Calculated properties

We ran r2SCAN+rVV10 on adsorbed N2 on amorphous InGaZnO4 at an OH coverage of 6.9 groups per nm² (coverage 0.86 per nm², intact) (remark: one small patch, and a learned potential made the glass; the surface is metastable, as it has a lower form) and found that its substrate deformation energy E_def,sub is 0.01 eV, its E(adsorbate in adsorbed geometry) − E(relaxed free adsorbate) is 0.00 eV, its ΔE_int of the deformed adsorbate and slab is -0.24 eV, its nonlocal correlation contribution to the adsorption energy (dispersion) is -0.11 eV, its ΔZPE of adsorption is 0.03 eV and its highest harmonic vibrational frequency of the adsorbate is 2432 cm^-1.
We ran optB88-vdW//rev-vdW-DF2 on SiBrN(CH3)2(ads) on Si-terminated MoSi2(112), tetragonal phase (remark: the same calculation in rev-vdW-DF2 missed its lab check) and found that its E_form relative to CH4, NH3, SiH4, HBr and H2 gases is -0.59 eV.